Calculated properties

Calculations on the gas-phase dissociative electron attachment e⁻ + MoCpMe2 → MoMe2⁻ + Cp with B2GP-PLYP-D3(BJ)//ωB97X-D3(BJ) (remark: not checked against measurements; a ground state's spin is unsure) yield a thermochemical threshold energy at 0 K of 2.98 eV. With HSE06-D3(BJ)//r2SCAN+rVV10, we obtain for a neutral Sn atom on Si's site in clean Si(001)-2x1 with its in-plane lattice constant changed by −3.0% (2.22 nm² cell) (remark: r2SCAN+rVV10 missed its lab check) a segregation energy from the ninth atomic layer to the top atomic layer (negative if favourable) of -1.10 eV, a segregation energy from the ninth atomic layer to the second atomic layer (negative if favourable) of -0.27 eV, a segregation energy from the ninth atomic layer to the third atomic layer (between the dimer rows) (negative if favourable) of -0.27 eV, a segregation energy from the ninth atomic layer to the third atomic layer (under a dimer row) (negative if favourable) of -0.08 eV, a segregation energy from the ninth atomic layer to the fourth atomic layer (between the dimer rows) (negative if favourable) of -0.25 eV and a segregation energy from the ninth atomic layer to the fourth atomic layer (under a dimer row) (negative if favourable) of 0.13 eV. Calculations on SiH3I* → SiH3* + I* on the Si-terminated C54-TiSi2(111) surface with harmonic transition-state theory on r2SCAN+rVV10//rev-vdW-DF2 (remark: the same calculation in rev-vdW-DF2 missed its lab check on barriers; a pose with a barely broken bond is lower; it probably has a faster way to split) yield a log10 of the forward rate constant in s⁻¹ (200 °C) of 9.0, a log10 of the forward rate constant in s⁻¹ (300 °C) of 9.5 and a log10 of the forward rate constant in s⁻¹ (400 °C) of 9.9. With LAK ΔSCF on r2SCAN geometries, we obtain for an O atom (neighbours Zn at 1.89 Å (which has 4 O), Zn at 1.98 Å (4 O), In at 2.08 Å (6 O), In at 2.32 Å (6 O)) in amorphous phase of In-Ga-Zn-O with 5:1:3 cation stoichiometry (defect-free, quenched sample 3) (remark: not checked against measurements; a learned potential made the glass) a core-level O 1s binding-energy shift (relative to its element's mean in the defect-free film) of -0.17 eV. Calculations on CrB-type strontium monosilicide [Cmcm] (r2SCAN structure, axes c < a < b) with r2SCAN+SOC + Boltzmann transport with a constant mean free path (remark: not checked against measurements) yield a transverse orbital magnetoresistance Δρ/ρ (averaged over three axes, with field times mean free path at 100 T nm) of 1.3 %, a transverse orbital magnetoresistance Δρ/ρ (averaged over three axes, with field times mean free path at 1000 T nm) of 57 %, a longitudinal orbital magnetoresistance Δρ/ρ (averaged over three axes, with field times mean free path at 100 T nm) of 0.31 % and a longitudinal orbital magnetoresistance Δρ/ρ (averaged over three axes, with field times mean free path at 1000 T nm) of 7.8 %. With HSE06 (relaxed in HSE06), we obtain for Cl on O's site in amorphous In-Zn oxide (In:Zn = 1:3) (at an O site originally bonded to In at 2.08 Å, In at 2.11 Å, Zn at 2.15 Å, In at 2.35 Å, Fermi level at the conduction band minimum, against ½Cl2 and ½O2) (remark: a learned potential made the glass; not checked against measurements; one site in one model; in a larger cell the conduction band may take its electrons) a formation energy (charge -1) of 4.43 eV. With HSE06 on r2SCAN geometries, we obtain for an H atom (neighbours Zn at 1.65 Å (which has 3 O), In at 1.82 Å (5 O); nearest O at 2.60 and 2.73 Å) at an O vacancy holding one H (charge -1; as H on metal; the missing O was bonded to 1 In, 1 Ga and 2 Zn; nearest metals In at 1.8 Å, Zn at 2.0 Å, Zn at 2.3 Å, Ga at 2.7 Å and Ga at 3.5 Å) in amorphous phase of In-Ga-Zn-O with 2:1:1 cation stoichiometry (remark: such values missed their lab check, which had only other elements; a learned potential made the glass; it may ionize in a larger cell; metals trap two of the electrons, and in HSE06 such forms are almost never as stable as charge +1) a quadrupole coupling C_Q of ²H of 0.096 MHz and a field-gradient asymmetry η of 0.01. With r²SCAN, we obtain for a Ga atom (bonded to 4 O; 3.90 Å from the defect) at an O vacancy (charge +2; the missing O was bonded to 1 In and 2 Zn; nearest metals In at 2.2 Å, Zn at 2.4 Å, Zn at 2.5 Å, Ga at 2.7 Å and Ga at 2.8 Å) in amorphous InGaZnO4 (remark: such values missed their lab check; a learned potential made the glass; the sign means little, as η is near 1) a quadrupole coupling C_Q of ⁷¹Ga of 10.3 MHz and a field-gradient asymmetry η of 0.91. Calculations on the reaction Hf(NEtMe)4 → Hf(NEtMe)3* + NEtMe* (Hf(NEtMe)4 = tetrakis(ethylmethylamido)hafnium) at a full inhibitor layer of pyridine (bound by pyridine → C5H4N* + ½ H2; 4.7 per nm²) on Cu (111), bare (1.48 nm² cell, gas at 10 Pa) with transition-state theory on r2SCAN+rVV10 (remark: not checked against measurements; a surface atom is drawn up, over an unknown barrier; from a constrained structure, not a true saddle; with estimated vibrations) yield a log10 of the prefactor of the reaction from the adsorbed state in s⁻¹ (250 °C) of 10.9 and a log10 of the rate constant of the reaction from the adsorbed state in s⁻¹ (250 °C) of -25.0. With r²SCAN, we obtain for a Zn atom (neighbours O at 1.97, 1.99, 2.08 and 2.18 Å; H at 1.78 Å; nearest metal Zn at 2.82 Å; 1.78 Å from the defect) at interstitial H (charge -1; as H on metal; nearest metals Zn at 1.8 Å, In at 1.8 Å, Ga at 2.3 Å, Zn at 2.6 Å and In at 3.5 Å) in amorphous phase of In-Ga-Zn-O with 3:1:2 cation stoichiometry (remark: not checked against measurements; a learned potential made the glass; usually not the lowest form at this charge; without the cell's charged background, about 0.2 eV higher per unit of positive charge; with the core hole its sign may differ) an initial-state Zn 1s binding-energy shift (relative to its element's mean in the defect-free film) of 0.41 eV and an initial-state Zn 1s binding-energy shift (relative to the same atom without the defect) of 0.18 eV. Calculations on Zn(C2H5)Cl* dissociation into ZnCl* and C2H5* on Ru(0001) with RPBE//rev-vdW-DF2 (remark: only an estimate, as no saddle converged; a reactant or product has no intact minimum) yield an energy of the transition state relative to the gas-phase reactant of 0.24 eV. Calculations on MoF6 on a-SiO2 with 2.1 OSiMe3 and 2.1 OH per nm² (coverage 0.69 per nm², intact) with ωB97M-V//r2SCAN+rVV10 (remark: not checked against measurements; distant slab atoms move, so it may depend on the cell's size; one small patch, and a learned potential made the glass; the surface is metastable, as it has a lower form; at best metastable, as a reacted form is lower in r2SCAN+rVV10) yield an adsorption energy (negative if bound) of -0.62 eV.